crystal	space group	theory	result
LiYTe2	I41/amd	hybrid DFT (HSE06)	lowest optical-branch frequency at the BZ center (negative for an imaginary mode) 49.83 cm⁻¹
Mg3Rh2PdIn3	P-62m	DFT (PBEsol)	enthalpy of formation -0.42 eV per atom